| compound | symmetry | system | functional | remark | largest spin moment on one atom [μB] |
|---|---|---|---|---|---|
| MnPbAg2Cl6 | R-3, rhombohedral | (11-20) face, 13.3 Å slab | r²SCAN | doubtful: the result may have an error that comes from the set-up or the analysis | 4.540 |